| Crystal | Space group | System | Method | Result |
|---|---|---|---|---|
| ordered Ga0.75Al0.25N(11-20) surface | P3m1 | 6.4 Å slab | GGA-PBE | average nearest-neighbor distance ⟨dNN⟩ 1.873 Å; film thickness measured between the outermost atomic centers 4.885 Å; min. internuclear distance 1.798 Å |
| HfO8Si2Th | I-4m2 | N_O (site 1 of 2), 1 in every 24 substituted | GGA-PBEsol | a 6.882 Å; cell parameter along the c axis 6.131 Å; mean shortest interatomic distance from the doping site 1.705 Å; change in average atomic volume 0.424 % |